Formula  Symmetry  Theory  C44 [GPa]  C55 [GPa]  C66 [GPa]  C15 [GPa]  C25 [GPa]  C35 [GPa]
In2MnSe2S2  C2  r²SCAN+rVV10  25.0  8.4  24.3  -0.9  -0.3  0.6